Formula, Space group, System, Method, Remark, Result
orthorhombic AgPd2Sr2, Immm, -, TPSS, doubtful: it includes the strain energy of another functional's geometry, formation energy from the elements -0.5 eV atom⁻¹
trigonal Al3In3P2Sb4, P3m1, -, optB88-vdW, -, cell volume per atom 30 Å^3/atom
orthorhombic ordered Mo0.25W0.75, Immm, -2% biaxial strain in the (010) plane, DFT-r2SCAN, without LO-TO splitting, maximum zone-center phonon frequency (no LO-TO splitting) 271 cm⁻¹
monoclinic TaLuSe4, C2/c, -, DFT (LDA), -, density of states N(E) averaged over approximately E_F ± 0.4 eV 0.090 states/eV per atom
trigonal HgSrAsH, P3m1, -, DFT-PBEsol, -, cell volume per atom 21 Å^3/atom
trigonal W2TiCN2, P3m1, -, PET-OMat-S (machine-learned potential), without LO-TO splitting, maximum zone-center phonon frequency (no LO-TO splitting) 704 cm⁻¹
monoclinic ordered LiTe0.5S1.5, Cc, -, PET-OMAD-S (machine-learned potential), -, lowest Γ-point phonon frequency excluding acoustic modes (imaginary reported as negative) 78.64 cm⁻¹
rhombohedral TaTe2H, R3m, -, optB88-vdW, -, Hill-averaged shear modulus G_H 30.45 GPa; Young's modulus (Voigt–Reuss–Hill average) 75.27 GPa; elastic constant C11 134.6 GPa; elastic constant C12 42.14 GPa; elastic constant C13 16.51 GPa
monoclinic GaInAlBAs4, Pm, -, DFT-HSE06, -, cell volume per atom 22 Å^3/atom
tetragonal HfBaN2, P4/nmm, -, DFT-PBEsol, -, formation energy from the elements -1.4 eV atom⁻¹
RbKZn2As2, P-3m1, on the lattice of RbKZn2P2, vdW-DF3-opt2, -, computed band-gap energy 0.5 eV
trigonal VReS3Te, P3m1, -, rVV10, -, cell volume per atom 20 Å^3/atom
monoclinic ordered ReS1.25Se0.75, Cm, -, HISS+SOC, -, computed band-gap energy 0.0 eV
tetragonal ZnAgAsO4, I-4, -0.75% biaxial strain in the (001) plane, HISS, -, computed minimum direct band gap 4.291 eV
Sr2NaLaIr, P4/mmm, -, HISS, -, computed band-gap energy 0.0 eV
BaHfAs2, R-3m, -, PET-OMat-S (machine-learned potential), -, lowest Γ-point phonon frequency excluding acoustic modes (imaginary reported as negative) 77.23 cm⁻¹
K2RbErI6, R3, -, DFT-r2SCAN, -, computed band-gap energy 1.2 eV
Ta2PtPd, Amm2, -, DFT-PBEsol, -, density of states N(E) averaged over approximately E_F ± 0.2 eV 1.012 states/eV per atom; average v_F 3.354 10⁵ m/s; free-carrier plasma energy averaged over all directions 4.914 eV; direction-averaged resistivity scaling figure of merit (ρ_0λ) 8.090 10⁻¹⁶ Ω m²
Zr2NbTiSi4, Pm, -, MS-B86bl, -, density of states N(E) averaged over approximately E_F ± 0.2 eV 0.427 states/eV per atom
orthorhombic AgSr2, Pnnm, at 1 GPa, DFT-HSE06, -, lowest Γ-point phonon frequency excluding acoustic modes (imaginary reported as negative) 37.98 cm⁻¹
rhombohedral CuNiBa2, R3m, on the lattice of Ba2PtCu, DFT-HSE06, -, computed band-gap energy 0.0 eV
tetragonal Al2GaAs2Sb, I-4m2, at 1.5 GPa, DFT-r2SCAN, without LO-TO splitting, maximum zone-center phonon frequency (no LO-TO splitting) 382 cm⁻¹
SrZrO2S, P4mm, -, DFT-PBEsol, -, computed band-gap energy 3.1 eV
tetragonal NiRh2ScB, P4/mmm, -, WC, -, density of states N(E) averaged over approximately E_F ± 0.2 eV 0.067 states/eV per atom
trigonal TiCdSeO6, P312, -, DFT-r2SCAN, doubtful, m_h* (harmonic average over directions) 2.113 mₑ
double perovskite HoBa2SbO6, -, -4.5% biaxial strain in the (001) plane, DFT-HSE06, not the ground state, computed band-gap energy 5.4 eV
cubic H8PNF2, F-43m, -, DFT-r2SCAN, -, cell volume per atom 8 Å^3/atom
GaAl2Ge, R3m, -, DFT-r2SCAN, -, cell volume per atom 19 Å^3/atom
trigonal ZrHfS3Te, P3m1, -, HSE06+D3(BJ), -, lowest Γ-point phonon frequency excluding acoustic modes (imaginary reported as negative) 32.89 cm⁻¹
BiSbOS2, P4/nmm, -, rVV10, -, electron effective mass m* 0.12 mₑ
Cd3Pt4Ga, I4/mmm, -, HSE12, -, density of states N(E) averaged over approximately E_F ± 0.2 eV 0.183 states/eV per atom
tetragonal Zn2LaP2, I4/mmm, -, DFT-PBEsol, -, product of resistivity and electron mean free path in the ab plane 25.07 10⁻¹⁶ Ω m²; ρ × λ parallel to the c axis 16.76 10⁻¹⁶ Ω m²; VRH Poisson's ratio 0.287; longitudinal wave velocity of the polycrystalline aggregate 4.911 km s⁻¹; aggregate shear-wave velocity V_S 2.686 km s⁻¹; elastic Debye temperature θ_D 340.2 K